{"compound": "K₂SSe₃Ta₂", "space_group": "P3m1, No. 156", "method": "PET-OMat-S (machine-learned potential)", "remark": "without LO-TO splitting", "highest-frequency Γ mode without LO–TO splitting [1/cm]": 350}
{"compound": "C₆H₄S₄", "space_group": "P2₁/c, No. 14", "system": "at 3 GPa", "method": "rVV10", "remark": "without LO-TO splitting", "highest-frequency Γ mode without LO–TO splitting [1/cm]": 3162}
{"compound": "GeS₂Sr", "space_group": "P4/mmm, No. 123", "method": "DFT-PBEsol", "remark": "without LO-TO splitting", "highest-frequency Γ mode without LO–TO splitting [1/cm]": 288}
{"compound": "Au₄Bi₂Ca", "space_group": "R3̄m, No. 166", "method": "PET-MAD-S 1.6 (machine-learned potential)", "remark": "without LO-TO splitting", "highest-frequency Γ mode without LO–TO splitting [1/cm]": 181}